DFT results

With linear response in r²SCAN, we obtain for L21 Cu2TiAl a total EPC strength of 0.28.
Calculations on YPS in Pnma with HSE06 yield a calculated minimum direct band gap of 0.92 eV and a calculated Eg (with SOC) of 0.90 eV.
With r2SCAN, we obtain for Li2MnV(PO4)2 in P21/m a calculated VBM–CBM gap of 2.1 eV.
With r2SCAN, we obtain for AgHg2BS4 in Pmn21 a density of 6.47 g/cc, a decomposition energy ΔEd (compound minus competing phases) of 31 meV atom⁻¹ and an energy of cohesion of 2.99 eV per atom.